Computed values

CdZn4O5 (cadmium zinc oxide) in I-4m2
functional: HSE06 with spin-orbit coupling where it matters, at 300 K
m*_DOS,e (HSE06): 0.23 m0

orthorhombic ZnSiN2 in Pna21
functional: HSE06 with spin-orbit coupling where it matters, at 300 K
m*_DOS,e (HSE06): 0.35 m0

wolframite InO4Ta
functional: HSE06 with spin-orbit coupling where it matters, at 300 K
m*_DOS,e (HSE06): 1.88 m0

La3NdGa4O12 in Pm
functional: HSE06 with spin-orbit coupling where it matters, at 300 K
remark: without spin-orbit coupling
m*_DOS,e (HSE06): 0.47 m0

orthorhombic AgO3Ta in Cmcm
functional: HSE06 with spin-orbit coupling where it matters, at 300 K
m*_DOS,e (HSE06): 0.99 m0

B2CaGeO6 in R-3
functional: HSE06 with spin-orbit coupling where it matters, at 300 K
m*_DOS,e (HSE06): 1.40 m0

BaTi2O5 (barium titanium oxide) in Pnma
functional: HSE06 with spin-orbit coupling where it matters, at 300 K
m*_DOS,e (HSE06): 2.39 m0

As2BaO6 in C2/c
functional: HSE06 with spin-orbit coupling where it matters, at 300 K
m*_DOS,e (HSE06): 0.50 m0

CCaN2 in R-3m
functional: HSE06 with spin-orbit coupling where it matters, at 300 K
m*_DOS,e (HSE06): 0.62 m0

CaFe2O4-type BaHo2O4
functional: HSE06 with spin-orbit coupling where it matters, at 300 K
remark: without spin-orbit coupling
m*_DOS,e (HSE06): 0.67 m0

Ga4SnO8 in C2/m
functional: HSE06 with spin-orbit coupling where it matters, at 300 K
m*_DOS,e (HSE06): 0.29 m0

Cd2In2O5 (cadmium indium oxide) in R3m
functional: HSE06 with spin-orbit coupling where it matters, at 300 K
m*_DOS,e (HSE06): 0.20 m0

La2Sn2O7 (lanthanum tin oxide) in Fd-3m
functional: HSE06 with spin-orbit coupling where it matters, at 300 K
m*_DOS,e (HSE06): 0.35 m0

SnB4O7 in Pmn21
functional: HSE06 with spin-orbit coupling where it matters, at 300 K
m*_DOS,e (HSE06): 0.64 m0

La4AgO7 (lanthanum silver oxide) in P-1, carriers: electrons
functional: HSE06 with spin-orbit coupling where it matters, at 300 K
remark: without spin-orbit coupling
m*_DOS,e (HSE06): 6.93 m0

YInO3 (yttrium indium oxide) in Pnma
functional: HSE06 with spin-orbit coupling where it matters, at 300 K
m*_DOS,e (HSE06): 0.38 m0